When GaMn8Ge3 [No. 38] is calculated with PBEsol, the cell volume per atom is 12.6 Å³ per atom. We ran HSEsol on GaZn3Ni4 [No. 51] and found that its electronic density of states near the Fermi level (within about 0.4 eV) is 0.269 states/eV per atom. We ran PET-MAD-S 1.6 (machine-learned potential) on Sc5CuSe5S3 [Cm] and found that its compression modulus is 67 GPa. When a neutral Te-on-Se antisite (Te(Se)) in AgLaSeTe [No. 14] (32-site supercell, all Δμ = 0 relative to the elemental phases) is calculated with r²SCAN, the formation enthalpy is 0.93 eV. When the (010) surface of MgCu2SiSSe3 [Cm] (11.9 Å film) is calculated with PET-OMat-S+D3(BJ) (machine-learned potential), the surface energy σ is 0.80 J/m². We ran PBEsol on the neutral O interstitial (O(i)) in Ti3Si [No. 223] (supercell of 32 atoms, under silicon-rich conditions) and found that its formation enthalpy is -3.69 eV. We ran SevenNet-0 (machine-learned potential) on Al2SeSTe [No. 9] and found that its ΔEf is -0.86 eV per atom. We ran r²SCAN on a substitutional Na impurity at the Sr site (Na(Sr)) in strontium thiogallate (SrGa2S4) [No. 66] (site fraction 1/4) and found that its a is 6.048 Å, its cell length b is 10.47 Å, its c lattice constant is 10.49 Å, its average of the 8 shortest interatomic distances from the doping site is 3.138 Å and its change in average atomic volume is -0.636 %. When the (101) surface of YGeS [P4/nmm] (10.3 Å film) is calculated with r²SCAN, the calculated band gap Eg is 0.00 eV. When the (11-20) Zn2MgSSe2 surface [No. 156] (film 8.0 angstroms in thickness) is calculated with PBEsol, the surface energy σ is 0.41 J/m². When a neutral Co vacancy (next to 12 Co, 3 Mo and 1 Ta) in Ta2MoCo8Ni [P3m1] (36-atom cell) is calculated with PBEsol, the electronic density of states near the Fermi level (within about 0.4 eV) is 1.311 states/eV per atom, the spin polarization near EF is -13.22 %, the total magnetization of the cell is 10.24 Bohr magnetons and the highest spin magnetic moment among all atomic sites is 0.837 Bohr magnetons. We ran optB88-vdW on Bi4AgCuPt2 [No. 10] and found that its calculated band gap Eg is 0.00 eV. When the (010) TaYN2O surface [No. 26] (film 10.9 angstroms in thickness) is calculated with HSE06, the surface energy σ is 1.09 J/m². When WPd4 [I4/m] is calculated with r²SCAN+SOC, the electronic density of states near the Fermi level (within about 0.2 eV) is 0.696 states/eV per atom. When the (110) NiPd4Mg5 surface [No. 123] (film 8.5 angstroms in thickness) is calculated with BEEF-vdW, the E_vac − EF is 4.14 eV. When A15 triniobium aluminide [No. 223] is calculated with optB88-vdW, the electronic density of states near the Fermi level (within about 0.4 eV) is 1.272 states/eV per atom.